First-principles data

elementary step CH2C(O)O* + * → CHC(O)O* + H* on Rh(111) / RPBE//rev-vdW-DF2 (remark: not checked against measurements) / ΔE of reaction with adsorbates at infinite separation 0.11 eV
clean Mo(110), reaction MoCl5 → MoCl4* + Cl* at a full inhibitor layer of aniline (bound by aniline → C6H6N* + ½ H2; 2.6 per nm²), less one molecule per cell,, 1.54 nm² cell / r2SCAN+rVV10 (remark: not checked against measurements) / final-state energy with products adsorbed, relative to reactants at infinite separation -6.49 eV
elementary step CH2CHCO* + * → CHCHCO* + H* on Co(0001) / rev-vdW-DF2 (remark: not checked against measurements) / ΔE of reaction with adsorbates at infinite separation -0.12 eV
the reaction HCl* → Cl* + H* on Ru(0001) / RPBE//rev-vdW-DF2 (remark: not checked against measurements) / ΔE of reaction with adsorbates at infinite separation -1.79 eV
Co native oxide surface model: wurtzite CoO(0001), 5.7 OH/nm², all bridging, reaction [C2H3O2]* + Ru(tmm)(CO)3 → [C2H3O2]Ru(tmm)(CO)2* + CO (Ru(tmm)(CO)3 = tricarbonyl(trimethylenemethane)ruthenium) at a full inhibitor layer of acetic acid (bound by AcOH + OH* → C2H3O2* + H2O; 5.7 per nm²), less one molecule per cell,, 1.40 nm² cell / HSE06-D3(BJ)//r2SCAN+rVV10 (remark: not checked against measurements) / final-state energy with products adsorbed, relative to reactants at infinite separation 1.34 eV / ΔE, separated reactants → separated products 1.65 eV
Ir(111) + 1.0 F nm⁻² (terrace), etch step *IrF + *F → IrF2(g) (the Ir is an adatom, and takes F from the terrace), 1.02 nm² cell / rev-vdW-DF2//r2SCAN+rVV10 (remark: not checked against measurements) / energy change of the surface reaction up to the adsorbed products, without desorption 0.32 eV
clean Cu(111), reaction Zr(NMe2)4 → C8H23N4Zr* + H* (by C-H scission; Zr(NMe2)4 = tetrakis(dimethylamido)zirconium) at a full inhibitor layer of butanethiol (bound by BuSH → C4H9S* + ½ H2; 6.1 per nm²), less one molecule per cell,, 1.48 nm² cell / optB88-vdW//r2SCAN+rVV10 (remark: not checked against measurements; a product has no bond to the surface, and might desorb) / final-state energy with products adsorbed, relative to reactants at infinite separation 0.45 eV
elementary step AlBrCl2* → AlCl2* + Br* on the Al-terminated (110) surface of γ-TiAl / rev-vdW-DF2 (remark: this method puts whole depositions too far uphill) / ΔE of reaction with adsorbates at infinite separation 0.10 eV